DFT results

[PET-MAD-S 1.6 (machine-learned potential)] orthorhombic Si₂CGe in Pmm2, under uniaxial strain of -2.25% in the [010] direction: volume = 15.3 Å³ per atom
[PET-OMat-S (machine-learned potential)] hexagonal HfTaAsP in P6₃mc: volume = 18.0 Å³ per atom